Simulation summary

With r2SCAN meta-GGA, we obtain for a W-on-Al substitution (W_{Al}) (site 1 of 4) in kyanite (Al2SiO5) (1 in 8) a total spin moment ms of the cell of 3 μ_B and a maximum local spin moment of 1.628 μ_B.
With r2SCAN meta-GGA, we obtain for a neutral As vacancy (V_{As}) (site 4 of 6) in B8PAs6Sb (Cm) (32-atom cell) a total spin moment ms of the cell of 1 μ_B and a maximum local spin moment of 0.235 μ_B.
Calculations on a S-on-O substitution (S_{O}) (next to 1 Mn and 2 Ti) in TiMnO4 (P21/c) (1 in 24) with OFR2 yield a total spin moment ms of the cell of 0.000 μ_B and a maximum local spin moment of 2.626 μ_B.
Calculations on an Ag-on-Mg substitution (Ag_{Mg}) (site 3 of 4) in Mg4Zn3O7 (R3m) (25% Ag) with DFT-LDA (remark: doubtful: the moment doesn't fit the electron count, so bands are partly filled on this k-mesh) yield a total spin moment ms of the cell of 0.592 μ_B and a maximum local spin moment of 0.205 μ_B.
With r²SCAN+D3(BJ)-ATM, we obtain for a Si-on-B substitution (Si_{B}) in a sheet of boron monoselenide (1 in 32) a total spin moment ms of the cell of 1 μ_B and a maximum local spin moment of 0.065 μ_B.
With OFR2, we obtain for a neutral C interstitial in Mo2N3 (Cm) (30-atom cell) a total spin moment ms of the cell of 0.000 μ_B and a maximum local spin moment of 0.000 μ_B.
With r²SCAN+rVV10, we obtain for a P-on-S substitution (P_{S}) (site 4 of 4) in RbIn5S8 (C2/m) (1 in 16) a total spin moment ms of the cell of 1 μ_B and a maximum local spin moment of 0.414 μ_B.
Calculations on a neutral As vacancy (V_{As}) in Ga3AlP2As2 (Fmm2) (32-atom cell) with r2SCAN meta-GGA yield a total spin moment ms of the cell of 1 μ_B and a maximum local spin moment of 0.103 μ_B.
Calculations on a neutral Se vacancy (V_{Se}) (6-fold site) in Ca2Al2Se5 (P-3m1) (36-atom cell) with optB88-vdW yield a total spin moment ms of the cell of 0.000 μ_B and a maximum local spin moment of 0.000 μ_B.
Calculations on a neutral Mn vacancy (V_{Mn}) (site 1 of 2) in Cs2Mn3Se4 (Ibam) (36-atom cell) with TM (remark: not the ground state; doubtful) yield a total spin moment ms of the cell of 35 μ_B and a maximum local spin moment of 4.307 μ_B.
With PBEsol+SOC, we obtain for neutral antisite Li on the Ta sublattice (Li_{Ta}) in LiTaCoAl (F-43m) (32-atom cell) (remark: doubtful: the moment doesn't fit the electron count, so bands are partly filled on this k-mesh) a total spin moment ms of the cell of 2.175 μ_B, a maximum local spin moment of 0.237 μ_B and a maximum absolute site-resolved orbital moment m_orb of 0.014 μ_B.
Calculations on a Bi-on-Te substitution (Bi_{Te}) (site 1 of 3) in ordered MoS1.25Te0.75 (Pm) (1 in 6) with r²SCAN+D3(BJ) (remark: doubtful: the moment doesn't fit the electron count, so bands are partly filled on this k-mesh) yield a total spin moment ms of the cell of 0.875 μ_B and a maximum local spin moment of 0.240 μ_B.
With r²SCAN+D3(BJ), we obtain for a Ge-on-Ga substitution (Ge_{Ga}) (site 4 of 7) in Ga7AlSe5S3 (P3m1) (1 in 21) (remark: doubtful) a total spin moment ms of the cell of 0.250 μ_B and a maximum local spin moment of 0.051 μ_B.
Calculations on a neutral Cs interstitial (Cs_{i}) in cesium strontium trifluoride (P4/mbm) (30-atom cell) with r2SCAN meta-GGA (remark: doubtful: the moment doesn't fit the electron count, so bands are partly filled on this k-mesh) yield a total spin moment ms of the cell of 0.889 μ_B and a maximum local spin moment of 0.114 μ_B.
With HSE06 hybrid DFT, we obtain for a neutral Sc interstitial in ScFe2SnO6 (R3) (40-atom cell) a total spin moment ms of the cell of 1 μ_B.
Calculations on an Os-on-Ru substitution (Os_{Ru}) in CaRuO4 (I41/amd) (1 in 8) with DFT-LDA yield a total spin moment ms of the cell of 0.000 μ_B and a maximum local spin moment of 0.916 μ_B.
Calculations on a P-on-O substitution (P_{O}) in scandium oxide fluoride (Pnma) (1 in 16) with AM05 yield a total spin moment ms of the cell of 1 μ_B and a maximum local spin moment of 0.644 μ_B.
With PBEsol+SOC, we obtain for a Ti-on-La substitution (Ti_{La}) in monoclinic lanthanum orthovanadate (1 in 4) a total spin moment ms of the cell of 0.990 μ_B, a maximum local spin moment of 0.396 μ_B and a maximum absolute site-resolved orbital moment m_orb of 0.013 μ_B.
With DFT-LDA, we obtain for a Lu-on-Pb substitution (Lu_{Pb}) in beta-plumbic oxide (12.5% Lu) (remark: doubtful) a total spin moment ms of the cell of 0.287 μ_B and a maximum local spin moment of 0.064 μ_B.
Calculations on a neutral La vacancy (V_{La}) in double perovskite LiLa2RuO6 (40-atom cell) with DFT (PBEsol) (remark: not the ground state) yield a total spin moment ms of the cell of 9 μ_B and a maximum local spin moment of 1.183 μ_B.
Calculations on a Fe-on-Al substitution (Fe_{Al}) (site 1 of 2) in calcium monoaluminate (P21/m) (1 in 8) with DFT (PBEsol) yield a total spin moment ms of the cell of 5 μ_B and a maximum local spin moment of 3.829 μ_B.
Calculations on a Mn-on-Si substitution (Mn_{Si}) in wadsleyite (dimagnesium silicate) (Imma) (1 in 8) with DFT (PBEsol) yield a total spin moment ms of the cell of 3 μ_B and a maximum local spin moment of 2.296 μ_B.
Calculations on N substituting for O in Cs4RhO4 (C2/m) (1 in 16) with DFT (PBEsol) yield a total spin moment ms of the cell of 9 μ_B and a maximum local spin moment of 1.348 μ_B.
Calculations on a Pb-on-W substitution (Pb_{W}) (4-fold site) in lanthanum(III) tungstate (C2/c) (1 in 6) with WC yield a total spin moment ms of the cell of 2 μ_B and a maximum local spin moment of 0.525 μ_B.
Calculations on a neutral Si vacancy (V_{Si}) (site 1 of 2) in SnGeSi2O8 (P2) (24-atom cell) with PBEsol+SOC yield a total spin moment ms of the cell of 4 μ_B, a maximum local spin moment of 0.519 μ_B and a maximum absolute site-resolved orbital moment m_orb of 0.003 μ_B.
Calculations on a Cl-on-O substitution (Cl_{O}) (site 1 of 2) in Mg2ScNbO6 (R3) (1 in 24) with MS0 yield a total spin moment ms of the cell of 1 μ_B and a maximum local spin moment of 0.714 μ_B.
With DFT (PBEsol), we obtain for a Mn-on-Sn substitution (Mn_{Sn}) in NaCl-type stannous selenide (1 in 16) a total spin moment ms of the cell of 5 μ_B and a maximum local spin moment of 4.088 μ_B.
Calculations on a neutral Na vacancy (site 1 of 2) in Na3MoCl6 (P-31c) (40-atom cell) with r²SCAN+rVV10 yield a total spin moment ms of the cell of 11 μ_B and a maximum local spin moment of 2.284 μ_B.
Calculations on Pt substituting for Si in orthorhombic MgSiN2 (Pna21) (1 in 8) with DFT (PBEsol) yield a total spin moment ms of the cell of 2 μ_B and a maximum local spin moment of 0.585 μ_B.
With DFT-LDA, we obtain for a neutral Sb vacancy (V_{Sb}) (site 2 of 3) in Ga2Al6As5Sb3 (Cm) (48-atom cell) (remark: doubtful) a total spin moment ms of the cell of 0.100 μ_B and a maximum local spin moment of 0.013 μ_B.
Calculations on a neutral Al vacancy in FeAlO4 (I41md) (36-atom cell) with r2SCAN meta-GGA (remark: not the ground state; doubtful: the moment doesn't fit the electron count, so bands are partly filled on this k-mesh) yield a total spin moment ms of the cell of 19.67 μ_B and a maximum local spin moment of 2.219 μ_B.
Calculations on a Bi-on-Sn substitution (Bi_{Sn}) in ordered Sn0.125Ge0.25Si0.625 (P-42m) (1 in 4) with mBEEF (remark: doubtful) yield a total spin moment ms of the cell of 0.399 μ_B and a maximum local spin moment of 0.008 μ_B.